First-principles data

| crystal | space group | case | functional | remark | result |
|---|---|---|---|---|---|
| HfSiO4 | I4_1/amd, No. 141 | silicon vacancy, charge -2, spin 1, about C2 symmetry, nucleus: O with 1 Si at 1.62 Å and 2 Hf at 2.25 to 2.27 Å, 2.22 Å from the atom with the most spin, mean of 2 alike | HSE06 | this charge is never the stable one | isotropic ¹⁷O hyperfine coupling a -39.5 MHz; axial ¹⁷O hyperfine coupling b (A∥ = a + 2b) -6.85 MHz; quadrupole coupling eQVzz/h of ¹⁷O -3.92 MHz; field-gradient asymmetry η 0.87; net spin on the atom (in its Voronoi cell) 0.082 electrons; net s spin on the atom (in its PAW sphere) 0.010 electrons |
| Ir | Fm-3m, No. 225 | suspended (110)-oriented film, 0.68 nm in thickness,, 5 atomic layers thick, top surface covered by an ordered oxygen overlayer at 9.5 atoms nm⁻² | PBEsol + non-self-consistent spin-orbit coupling on rescaled r2SCAN geometries | - | density of states at the Fermi level (per atom of the conductor) 1.28 states/(eV atom) |
| gaseous YCl3(NH3)⁻ | - | doublet, anion of: amminetrichloroyttrium | ωB97X-D3(BJ) | - | largest Cl-Y-N angle 169 degrees |
| gas-phase reaction ZrCl3(OiPr) → ZrCl3 + OiPr | - | - | a collision-limit estimate on ωB97M-V//PBE0-D3(BJ) | not checked against measurements | log10 of an upper bound on the high-pressure rate constant in s⁻¹ (200 °C) -35.8; log10 of an upper bound on the high-pressure rate constant in s⁻¹ (300 °C) -26.3; log10 of an upper bound on the high-pressure rate constant in s⁻¹ (400 °C) -19.6 |
| otherwise H-saturated Si(001)(2×1) | - | reaction CH3* + H* → CH4(g) (recombinative desorption) at neighbouring atoms of two dimers in one row (Si-CH3 and Ge-H), lateral cell area of 2.36 nm² | r2SCAN+rVV10 | - | C-H distance at the transition state (a bond that the reaction forms) 1.36 Å; Si-C distance at the transition state (a bond that the reaction breaks) 2.12 Å; Ge-H distance at the transition state (a bond that the reaction breaks) 1.98 Å; lower bound on the transition state's imaginary frequency 1174 cm-1 |
| gaseous Nb(SiCl2F)F4 | - | - | ωB97X-D3(BJ) | - | dipole moment 1.19 D |
| slab model of the tetragonal ZrO2 (101) surface (P42/nmc, free-standing, 6 cation layers) | - | indexed on a 3.6 × 3.6 × 5.2 Å cell, bare, doped with 1 Si for Zr per 45 Å² cell, dopants in the middle layers | r2SCAN+rVV10 | not checked against measurements; the k-mesh can miss a band edge | ionisation energy (face with the higher vacuum level) 7.20 eV; ionisation energy (face with the lower vacuum level) 7.12 eV; electron affinity (face with the higher vacuum level) 2.92 eV; electron affinity (face with the lower vacuum level) 2.83 eV; theoretical band gap (counting any surface states) 4.3 eV |
| gas-phase reaction Hf(CH3)2Cp2 + Si(OH)(OSiH3)3 → Hf(OSi(OSiH3)3)(CH3)Cp2 + CH4 | - | second reactant: a molecular model of a lone silanol; surface modeled: silica | ωB97M-V//ωB97X-D3(BJ) | - | Eckart tunneling factor at the highest transition state (100 °C) 1; Eckart tunneling factor at the highest transition state (200 °C) 1; Eckart tunneling factor at the highest transition state (300 °C) 1; Eckart tunneling factor at the highest transition state (400 °C) 1 |